Computed values

Compound, Method, Remark, "ΔE_hop, easy direction [eV]"
individual Na adatom on the (2×1) reconstruction of Si(100) with all dimer atoms singly Cl-terminated, rev-vdW-DF2, the same calculation in r2SCAN+rVV10 missed its lab check on barriers, 0.562